First-principles data

When AsP5 (Cm) is calculated with r2SCAN and r2SCAN+rVV10, the highest polar LO phonon frequency is 479 cm⁻¹.
When KFe(HPO3)2 (P63mc) is calculated with r2SCAN+U and HSE06, the highest polar LO phonon frequency is 2561 cm⁻¹.
When Ta3SBr7 (Cm) is calculated with r2SCAN and r2SCAN+rVV10, the highest polar LO phonon frequency is 424 cm⁻¹.
When ZnIn2SnO6 (R3) is calculated with r2SCAN, the highest polar LO phonon frequency is 651 cm⁻¹.